First-principles data

[r2SCAN + Landauer transport] hcp Zr (32-52) twin boundary (remark: this method missed its lab check; may include another fault beside the boundary; a lower structure may exist; may depend on the cell's size): areal resistance = 2.24 fΩ m², mean electron reflectivity = 52.4 %, G/A (Landauer) = 0.2338 ×10¹⁵ S/m²
[PBEsol + spin-orbit coupling + Landauer transport] the Ta-terminated rock-salt TaN(111) / fcc Al(111) junction, listed from the bottom up, matched at 13:16 surface cells, strained by up to 0.4%, each crystal's close-packed rows turned from the last one's by 14° (remark: the same calculation in r2SCAN missed its lab check on sharp joins of pure metals; an idealized interface; may not be converged): areal resistance = 1.43 fΩ m², average reflection probability for electrons incident from the lower TaN = 69.5 %, average reflection probability R for electrons incident from the upper Al side = 67.6 %, G/A (Landauer) = 0.4791 ×10¹⁵ S/m²
[LAK + Landauer transport] the fcc Ag(111) / fcc Cu(111) junction, listed from the bottom up, matched at 3:4 surface cells, strained by up to 0.3%, each crystal's close-packed rows turned from the last one's by 30° (remark: the same calculation in r2SCAN missed its lab check; an idealized interface): areal resistance = 0.262 fΩ m², mean reflection coefficient for electrons arriving from the bottom Ag layer = 10.7 %, average reflection probability R for electrons incident from the upper Cu side = 29.9 %, G/A (Landauer) = 0.7774 ×10¹⁵ S/m²
[r2SCAN + Landauer transport] the bcc W(110) / 3.5 S atoms per nm² / bcc W(110) junction, listed from the bottom up, close-packed rows parallel (remark: this method missed its lab check on sharp joins of pure metals; an idealized interface): areal resistance = 0.602 fΩ m², mean electron reflectivity = 32.5 %, G/A (Landauer) = 0.5403 ×10¹⁵ S/m²
[LAK + Landauer transport] metal-to-metal interface of fcc Rh(111) with an interfacial N dose of 3.6 × 10¹⁴ at/cm², stack given from the bottom upwards, close-packed rows parallel, two leads in alignment (remark: the same calculation in r2SCAN missed its lab check on sharp joins of pure metals; an idealized interface): areal resistance = 0.195 fΩ m², mean electron reflectivity = 30.2 %, G/A (Landauer) = 1.547 ×10¹⁵ S/m²
[r2SCAN + Landauer transport] asymmetric 21.8° grain boundary (1 -5 3)/(1 -17 5) (Σ21) in fcc Cu (remark: this method missed its lab check): areal resistance = 0.136 fΩ m², average electron reflection coefficient, incident from the (1 -5 3) grain = 14.1 %, average electron reflection coefficient, incident from the (1 -17 5) grain = 12.9 %, G/A (Landauer) = 0.9923 ×10¹⁵ S/m²
[LAK + Landauer transport] the (1 1 -2 12)[1-100] symmetric tilt grain boundary in hcp Ru (remark: the same calculation in r2SCAN missed its lab check): areal resistance = 0.682 fΩ m², mean electron reflectivity = 54.2 %, G/A (Landauer) = 0.7947 ×10¹⁵ S/m²
[LAK + Landauer transport] (1 0 11) symmetric tilt boundary with tilt axis [010] in C11b MoSi2 (remark: the same calculation in r2SCAN missed its lab check on pure metals' clean boundaries; sensitive to the cell, as the crystal has few channels): areal resistance = 14.3 fΩ m², mean electron reflectivity = 61.1 %, G/A (Landauer) = 0.04289 ×10¹⁵ S/m²
[PBEsol + Landauer transport] Σ51 (117)[1-10] symmetric tilt grain boundary in bcc Mo (remark: the same calculation in r2SCAN missed its lab check): areal resistance = 0.672 fΩ m², mean electron reflectivity = 46.1 %, G/A (Landauer) = 0.6865 ×10¹⁵ S/m²
[PBEsol + Landauer transport] Σ43 (335)[1-10] symmetric tilt grain boundary in rock-salt TiN (remark: the same calculation in r2SCAN missed its lab check on pure metals' clean boundaries): areal resistance = 1.18 fΩ m², mean electron reflectivity = 60.6 %, G/A (Landauer) = 0.5123 ×10¹⁵ S/m²
[r2SCAN + Landauer transport] Σ77 (645)[11-2] symmetric tilt grain boundary in fcc Ir (remark: this method missed its lab check): areal resistance = 0.490 fΩ m², mean electron reflectivity = 48.5 %, G/A (Landauer) = 0.9904 ×10¹⁵ S/m²
[LAK + Landauer transport] the Co-rich antiphase boundary on (1 1 1) with displacement vector 1/2[1 0 0] in fluorite CoSi2 (remark: the same calculation in r2SCAN missed its lab check on pure metals' clean boundaries): areal resistance = 1.51 fΩ m², mean electron reflectivity = 55.4 %, G/A (Landauer) = 0.3674 ×10¹⁵ S/m²
[r2SCAN + Landauer transport] the Si-terminated fluorite CoSi2(111) / 4 atomic planes of bcc Mo(110) / Si-terminated fluorite CoSi2(111) junction, listed from the bottom up, matched at 8:15:8 surface cells, strained by up to 3%, each crystal's close-packed rows turned from the last one's by 5° then 5°, the two leads aligned (remark: this method missed its lab check on sharp joins of pure metals; an idealized interface): areal resistance = 2.65 fΩ m², mean electron reflectivity = 68.4 %, G/A (Landauer) = 0.2576 ×10¹⁵ S/m²
[r2SCAN + Landauer transport] the bcc W(110) / about 10 Å of melt-quenched W2N / bcc W(110) junction, mean of 3 small samples, listed from the bottom up, close-packed rows parallel (remark: this method missed its lab check on sharp joins of pure metals; a learned potential made the glass; the film has reacted with the leads): areal resistance = 3.70 fΩ m²
[r2SCAN + Landauer transport] the Σ5 (210)[001] symmetric tilt grain boundary in CsCl-type RuAl (remark: this method missed its lab check on pure metals' clean boundaries; may not be converged): areal resistance = 1.81 fΩ m², mean electron reflectivity = 70.7 %, G/A (Landauer) = 0.3914 ×10¹⁵ S/m²
[LAK + Landauer transport] Σ27 (552)[1-10] symmetric tilt grain boundary in bcc Ta (remark: the same calculation in r2SCAN missed its lab check; may depend on the cell's size): areal resistance = 0.996 fΩ m², mean electron reflectivity = 61.9 %, G/A (Landauer) = 0.6217 ×10¹⁵ S/m²